Compound & Space group & Case & Theory & Remark & Result \\
\hline
MoO₂I₂* → MoOI₂* + O* on Mo(321) precovered with 5.4 Si/nm² & - & surface cell area 1.11 nm² & rev-vdW-DF2 & this method missed its lab check on clean surfaces' barriers; it may split as it lands & energy barrier for the surface reaction from the adsorbed initial state 0.34 eV \\
amorphous indium-gallium oxide (1:2 In:Ga) & - & O atom (bonded to 1 In and 2 Ga; 2.45 Å from the defect) at interstitial H (charge -1; as H on metal; nearest metals Ga at 1.6 Å, Ga at 2.0 Å, Ga at 2.9 Å, Ga at 3.0 Å and In at 3.1 Å) & LAK on r2SCAN geometries & such values missed their lab check; a learned potential made the glass; usually not the lowest form at this charge & C_Q(¹⁷O) 4.62 MHz \\
zinc(II) selenide & F4̄3m, No. 216 & sodium on the zinc sublattice at the Se-core 30° Shockley partial dislocation, b = (1/6)⟨112⟩, line along ⟨110⟩, gliding on (111), most stable core structure found, 16.0 Å of dislocation line per defect & HSE06 on r2SCAN geometries & the same calculation in r2SCAN missed its lab check in Si; the core shifts or is rebuilt, so it depends on the defects' spacing; includes the potential of a charged line, which depends on the cell & binding energy to the dislocation (positive = attractive) for a mid-gap Fermi level, charge state +1 at the core and -1 in the bulk 0.78 eV; dislocation binding energy of the defect with charge -1, positive if attractive 0.14 eV \\
α-cristobalite SiO₂(101) with a single-silanol density of 4.9 nm⁻² & - & reaction O-Zr(NMe2)2(OH)* + H2O → O-Zr(NMe2)(OH)2* + HNMe2 (co-reactant's ligand exchange; following O-H* + Zr(NMe2)4 → O-Zr(NMe2)3* + HNMe2 and then O-Zr(NMe2)3* + H2O → O-Zr(NMe2)2(OH)* + HNMe2; the grafted Zr is bonded to one O and one OH of the surface), 1.63 nm² supercell & rev-vdW-DF2//r2SCAN+rVV10 & r2SCAN+rVV10 missed its lab check on barriers; a barrierless path may exist; a lower path may exist & E_act (adsorbed reactants → TS) 0.42 eV; barrier height measured from the separated reactants -0.36 eV; Ea,rev (from adsorbed products) 0.87 eV; overall barrier for reaction and desorption, taken as the largest uphill energy difference from any earlier to any later state 0.87 eV \\
amorphous In-Ga oxide (In:Ga = 1:1) & - & O atom (bonded to 1 In and 2 Ga; 3.32 Å from the defect) at an O vacancy (charge +2; the missing O was bonded to 2 In and 1 Ga; nearest metals In at 1.9 Å, In at 2.3 Å, Ga at 2.6 Å, Ga at 3.1 Å and In at 3.2 Å) & r2SCAN & such values missed their lab check; a learned potential made the glass & C_Q(¹⁷O) 5.86 MHz; EFG tensor asymmetry 0.19 \\
amorphous HfO2 with 6.7 F per nm² & - & surface Hf atom (bonded to 7 O, and to F of the adsorbate; 4.5 Å below the adsorbate-free surface's top heavy atom) beside reacted F2 (split into 2 × F (on Hf)), coverage 0.84 per nm² & PBEsol ΔSCF on r2SCAN+rVV10 geometries & its lab check passed, but had no case like this; one small patch, and a learned potential made the glass; the surface is metastable, as it has a lower form; its calibration, in a metal, may not carry over; other products may be lower; less sure for a transition metal in a compound & BE(Hf 4f7/2) relative to E_vac of the surface prior to adsorption (single-line experimental calibration) 21.69 eV \\
clean Au(111) single-crystal surface & - & ordered monolayer of the thiol C11H24OS (R-SH → RS* + ½ H2, R = 11-hydroxyundecyl), 2-molecule cell, 5.49 molecules/nm² & rev-vdW-DF2 & without the metal adatoms that real thiolates bind; without the herringbone reconstruction & N_gauche in the tails 0 per cell; average number of bonds formed with the substrate 2 per molecule; average distance from the adsorbate's S to the surface Au atoms it is bonded to 2.50 Å \\
dissociation of adsorbed SiH₃CH₃ into adsorbed SiH₂CH₃ and H on the Cl-covered, Si-terminated NiSi₂(111) surface (9.5 Cl nm⁻²) & - & surface cell area 1.15 nm² & rev-vdW-DF2 & this method missed its lab check on clean surfaces' barriers; the surface itself rearranges; the layer rearranges into a higher form than its reference, and a lower one may exist & energy barrier for the surface reaction from the adsorbed initial state 1.69 eV; activation energy of the reverse reaction from the separately adsorbed products 1.05 eV; ETS relative to the gas-phase reactant 1.45 eV \\
zirconium disilicide & Cmcm, No. 63 & Ir impurity, rich limits from the elemental reference phases or the onset of spontaneous vacancy formation, neglecting secondary compound phases & RPBE on r2SCAN geometries & not checked against measurements & Zr-rich equilibrium activation enthalpy of interstitial diffusion, with its most stable site as the zero of energy 3.18 eV; Si-rich equilibrium activation enthalpy of interstitial diffusion, with its most stable site as the zero of energy 3.10 eV \\
w-aluminium nitride & - & Y–Hf complex (Y_Al–Hf_Al), charge -1, spin 1, about Cs symmetry, nucleus: Al with 4 N at 1.86 to 1.93 Å, 3.05 Å from the atom with the most spin & DD-PBE0 on HSE06 geometries & the isotropic part lacks core polarization & isotropic ²⁷Al HFCC 17.1 MHz; ²⁷Al dipolar hyperfine coupling b (A∥ = a_iso + 2b) 0.66 MHz \\
CH₂CHC(ads) → CHCHC(ads) + H(ads) on the Ir(100) surface & - & - & harmonic transition-state theory on RPBE//rev-vdW-DF2 & - & log10 of the forward rate constant in s⁻¹ at 200 °C 7.3; log10 of the forward rate constant in s⁻¹ at 300 °C 8.3; log10 of the forward rate constant in s⁻¹ at 400 °C 9.0; log₁₀(k_−1/s⁻¹), reverse step, per site with θ = 1 for each reacting adsorbate, T = 300 °C 6.6 \\
breaking of the Nb-O bond in a cluster model of Nb₂O₅, NbO(OH)₂-ONbO(OH)₂, on reaction with H₃PO₄ in the aqueous phase & - & 3 additional explicit waters, etchant concentration 1 mol/L, via initial coordination of the entering group to the metal & LC-ωPBE-D3(BJ)/SMD//B3LYP-D4 & this method missed its lab check; includes the metal's uptake of water; the metal may hold too few waters; forms with a further bridge, which can be much lower, were left out & complexation free energy at 25 °C (reactant complex minus separated reactants) -25.4 kJ mol⁻¹; Gibbs free energy of the first transition state (Nb-O bond formation) relative to the separated reactants at 25 °C -17.2 kJ mol⁻¹; intermediate free energy referenced to the free reactants (bond not yet broken, entering group other than water bonded to the metal, 25 °C) -60.9 kJ mol⁻¹; Gibbs free energy of TS2 (Nb–O bond cleavage) relative to the separated reactants at 25 °C -24.6 kJ mol⁻¹; G_rel of the product complex (25 °C, reference: infinitely separated reactants) -39.5 kJ mol⁻¹ \\